| Compound | Space group | Case | experimental value | Functional | Remark | Result |
|---|---|---|---|---|---|---|
| NiCo2SiGe | P3m1 | - | - | DFT (PBE) | - | density of states within about 0.2 eV of the Fermi level 0.783 states/eV per atom |
| rutile (titania) | - | - | band gap 3.0 eV (rutile, direct) | HSE06 hybrid DFT | - | calculated band gap 3.34 eV |
| NiCoFe2 | Pmmm, #47 | - | - | DFT-LDA | - | volume 10.0 Å³/atom |
| MoTiC2(11-20) surface | R-3m, #166 | 9.1 Å thin film | - | SevenNet-0 (machine-learned potential) | - | surface energy 2.58 J/m2 |
| Fe4Co3Pd | Im-3m | neutral Co vacancy, 32-atom cell | - | DFT (PBE) | - | net spin moment of the cell 64.05 μB; largest spin moment on one atom 2.721 μB |
| MoWTaTi | Cmm2, #35 | - | - | EAM (force field) | without LO-TO splitting | highest zone-center phonon frequency 270 cm-1 |
| CuMgP(100) surface | Pnma, #62 | 12.9 Å thin film | - | DFT (PBE) | - | work function 2.53 eV |
| Ni2P2Se5S | - | sheet | - | DFT (PBE) | not the ground state | net magnetic moment 0.36 μB/atom |
| KNa3Ag8S6 | Cm | - | - | DFT (PBEsol) | - | volume 20.3 Å³/atom |
| ordered Hf0.5Zr0.5S0.5Se1.5 | Pm, #6 | sheet, 1L | - | HSE06@PBE | - | ionization energy 6.09 eV |
| LaIr2Si2 | I4/mmm | (100) surface, 4.1 Å film | - | DFT (PBE) | - | mean distance to the nearest neighbour 2.452 Å; distance between the film's outermost nuclei 2.289 Å; shortest distance between two atoms 2.332 Å |
| ordered AgGa0.5Al0.5S2 | I-4, #82 | neutral silver-on-sulfur antisite, supercell size: 32 atoms | - | r2SCAN+D4 | - | net spin moment of the cell 1 μB; largest spin moment on one atom 0.094 μB |
| HgTe (mercuric telluride) | P3_221, #154 | substitutional iodine impurity at the tellurium site, (0001)-oriented, in-plane biaxial strain of +2.25%, 1 of 12 sites doped | - | DFT (PBEsol) | doubtful | substitution energy -0.09 eV |
| Al2InN3 | Cmc2_1, #36 | - | - | PBE+D4 | - | calculated widest gap near the Fermi level 1.608 eV; calculated gap between filled and empty levels 1.608 eV |
| SnSi2(110) surface | I4_1/amd, #141 | 7.0 Å thin film | - | DFT-LDA | - | surface energy 1.11 J/m2 |
| MoIn2O6 | P-31m, #162 | - | - | HSE06@PBE | - | calculated widest gap near the Fermi level 3.646 eV; calculated gap between filled and empty levels 3.646 eV |
| ordered Mg0.5Zn0.5O | Cm, #8 | neutral magnesium vacancy (site 1 of 2), supercell size: 36 atoms | - | r2SCAN meta-GGA | - | net spin moment of the cell 2 μB; largest spin moment on one atom 0.346 μB |
| Ni2GeSi | P21/m | (010) surface, 6.8 Å film | - | optB86b-vdW | doubtful: it includes the strain energy of another functional's geometry | surface energy 1.88 J/m2 |
| 1T-SnSSe | - | sheet, 1L | - | rev-vdW-DF2 | - | hole mass (harmonic mean over directions) 0.350 m_e |
| BiIn2Ag3O6(010) surface | C2/m, #12 | 15.3 Å thin film | - | PBEsol+D3(BJ) | - | electron affinity 3.42 eV |
| VBC(11-20) surface | P-6m2, #187 | 4.1 Å thin film | - | DFT-LDA | - | calculated band gap 0.00 eV |
| C54 titanium disilicide(100) surface | - | 3.6 Å thin film | TiSi2 (Fddd): work function 3.95 eV | DFT (PBEsol) | - | work function 3.95 eV |
| InBi | P4/nmm | (100) surface, 12.2 Å film | - | PBE+D4 | - | work function 4.04 eV |
| ferroelectric LN(11-20) surface | - | 10.3 Å thin film | bulk LiNbO3 (trigonal, R3c): band gap 4.2 eV (single crystal) | DFT (PBEsol) | - | calculated band gap 3.13 eV |
| WSeTe | - | neutral selenium vacancy in a sheet, 36-site supercell, all Δμ = 0 relative to the elemental phases | - | DFT (PBE) | doubtful: it includes the strain energy of another functional's geometry | formation energy 2.60 eV |
| Ge7Si5 | P1 | Bi substituting for Ge (next to 3 Ge and 1 Si), 1 in 21 | - | PET-OMAD-S (machine-learned potential) | - | substitution energy 1.20 eV |
| Ta3Ga2 | P4/mbm | Pb substituting for Ga, 1 in 12 | - | optB88-vdW | doubtful: it includes the strain energy of another functional's geometry | substitution energy 2.97 eV |
| TaSiC2 | P6_3mc, #186 | substitutional bismuth impurity at the silicon site, on 1 of 8 sublattice sites | - | DFT (PBEsol) | - | substitution energy 3.60 eV |
| half-Heusler TiPtSn | F-43m | V substituting for Ti, 1 in 8 | - | DFT (PBE) | doubtful: it includes the strain energy of another functional's geometry | substitution energy 1.70 eV |
| α-Ti | P63/mmc | (10-10) surface, 20.1 Å film | Ti (P63/mmc): mean surface energy 1.7 J/m² | DFT (PBEsol) | - | surface energy 2.22 J/m2 |
| BiSb3Se4Te2 | Pm, #6 | sheet, 2-layer | - | PBE+D3(BJ) | - | cleavage energy 0.42 J/m2 |
| GaAl4P5 | I-4m2 | (100) surface, 7.8 Å film | - | MACE-MPA-0 (machine-learned potential) | - | surface energy 0.80 J/m2 |